DFT results

Crystal & Symmetry & Case & Functional & Remark & Result \\
\hline
monoclinic ordered HfSe$_{1.5}$Te$_{0.5}$ & Pm, No. 6 & antimony-for-selenium substitution (SbSe) (site 2 of 3), substitution level 1/12 & rVV10 & - & density of states within about 0.4 eV of the Fermi level 0.272 states/eV per atom \\
RhBO3 & R-3c & Pb substituting for Rh, 1 in 8 & r2SCAN & doubtful & substitution energy 1.20 eV \\
InGa3Al2P6 & C2 & (100) surface, 5.9 Å film & N12-SX & - & calculated band gap 1.18 eV \\
tetragonal Zr$_{2}$PdNi$_{3}$In$_{2}$ & P$\bar{4}$m2, No. 115 & hafnium-for-zirconium substitution (HfZr), substitution level 1/8 & r2SCAN+rVV10 & - & density of states within about 0.4 eV of the Fermi level 0.659 states/eV per atom \\
orthorhombic YSc$_{2}$CuAl$_{3}$Ge$_{2}$ (010) & Amm2, No. 38 & 17.7-Å-thick slab & vdW-DF & doubtful: it includes the strain energy of another functional's geometry & surface energy 1.09 J/m² \\
orthorhombic Sr$_{2}$PdCu$_{3}$Sn$_{4}$ & C222, No. 21 & - & EV93 & - & density of states within about 0.4 eV of the Fermi level 0.448 states/eV per atom \\
triclinic Hf$_{6}$Ir$_{5}$Rh & P$\bar{1}$, No. 2 & neutral iridium-on-hafnium antisite (IrHf) (site 1 of 3), 24-site supercell, all Δμ = 0 relative to the elemental phases & HSE06 & doubtful: it includes the strain energy of another functional's geometry & formation energy 3.26 eV \\
In2Ga3AlSb6 & P-4m2 & Tl substituting for In, 12.5% Tl & HSE06 & - & mean distance from the doped site to its 4 nearest neighbours 2.835 Å \\
OsO$_{2}$Cl$_{2}$ & - & neutral chlorine-on-osmium antisite (ClOs) in a sheet, 20 atoms per supercell & HSE06 & - & work function 7.68 eV \\
CrMn2Co & P4/mmm & neutral Mn-on-Cr antisite, 32-atom cell & PBEsol & doubtful & density of states within about 0.4 eV of the Fermi level 0.747 states/eV per atom; spin polarisation near the Fermi level 34.71 %; net spin moment of the cell 39.29 μB; largest spin moment on one atom 2.359 μB \\
tetragonal AgSn$_{5}$Sb$_{4}$ (100) & I4/mmm, No. 139 & 6.0-Å-thick slab & r2SCAN & - & density of states within about 0.2 eV of the Fermi level 0.342 states/eV per atom \\
MgZrRh & Pnma & Cu substituting for Rh, 1 in 8 & optB88-vdW & - & density of states within about 0.4 eV of the Fermi level 0.615 states/eV per atom \\